NbNi8 in I4/mmm
functional: DFT (PBEsol)
remark: the magnetic order is undecided
largest atomic moment: 0.16 μB
magnetisation: 0.11 T
size of the spin polarisation at Fermi level: 36 %
lead of parallel spins over the best other order: 0.0 meV per magnetic atom

EuMgIn11Al3F24 in Cmmm
functional: HSEsol
remark: the magnetic order is undecided
largest atomic moment: 6.77 μB
magnetisation: 0.12 T
lead of parallel spins over the best other order: 0.0 meV per magnetic atom

Zn11Mn6Fe6O32 in R-3m
functional: r²SCAN+U
largest atomic moment: 3.96 μB
magnetisation: 0.00 T
lead of parallel spins over the best other order: -10 meV per magnetic atom

Co3InN in Pm-3m
functional: r2SCAN meta-GGA
largest atomic moment: 1.09 μB
magnetisation: 0.69 T
size of the spin polarisation at Fermi level: 51 %
lead of parallel spins over the best other order: 82 meV per magnetic atom

Ca27Mn4SnO32 in Cmmm
functional: r²SCAN+U
largest atomic moment: 4.39 μB
magnetisation: 0.00 T
lead of parallel spins over the best other order: -1 meV per magnetic atom

TaWCoSn in I4/mmm
functional: r2SCAN meta-GGA
largest atomic moment: 1.11 μB
magnetisation: 0.00 T
size of the spin polarisation at Fermi level: 0.00 %
lead of parallel spins over the best other order: -45 meV per magnetic atom

SrLa7Ti8Sb8O48 in P1
functional: HSE06 hybrid DFT
remark: the magnetic order is undecided
largest atomic moment: 0.79 μB
magnetisation: 0.01 T

Ni7Si in Fm-3m
functional: r2SCAN meta-GGA
largest atomic moment: 0.87 μB
magnetisation: 0.51 T
size of the spin polarisation at Fermi level: 64 %
lead of parallel spins over the best other order: 32 meV per magnetic atom

SnMo2F8 in P-1
functional: r2SCAN meta-GGA
largest atomic moment: 1.68 μB
magnetisation: 0.00 T
lead of parallel spins over the best other order: -30 meV per magnetic atom

ScTiN in R-3m
functional: r2SCAN meta-GGA
remark: the magnetic order is undecided
largest atomic moment: 0.23 μB
magnetisation: 0.00 T
size of the spin polarisation at Fermi level: 0.00 %
lead of parallel spins over the best other order: -2.1 meV per magnetic atom

TaMnCo2Sb2 in I-42d
functional: r2SCAN meta-GGA
largest atomic moment: 3.94 μB
magnetisation: 0.45 T
size of the spin polarisation at Fermi level: 100 %
lead of parallel spins over the best other order: 63 meV per magnetic atom

Cu6PtO8 in C2/m
functional: r2SCAN meta-GGA
largest atomic moment: 0.55 μB
magnetisation: 0.01 T
size of the spin polarisation at Fermi level: 54 %

Cu4Al5Si4O18 in Pm
functional: r²SCAN+U+rVV10
remark: the magnetic order is undecided
largest atomic moment: 0.69 μB
magnetisation: 0.04 T
lead of parallel spins over the best other order: 0.0 meV per magnetic atom

TiV2N3 in C2/m
functional: r2SCAN meta-GGA
largest atomic moment: 1.38 μB
magnetisation: 0.00 T
size of the spin polarisation at Fermi level: 0.00 %

MnCo6Al5 in Cmmm
functional: r2SCAN meta-GGA
largest atomic moment: 3.20 μB
magnetisation: 0.00 T
size of the spin polarisation at Fermi level: 0.00 %
lead of parallel spins over the best other order: -10 meV per magnetic atom

TlOsO4 in I41/a
functional: r2SCAN meta-GGA
largest atomic moment: 0.29 μB
magnetisation: 0.00 T
size of the spin polarisation at Fermi level: 0.00 %
lead of parallel spins over the best other order: -10.6 meV per magnetic atom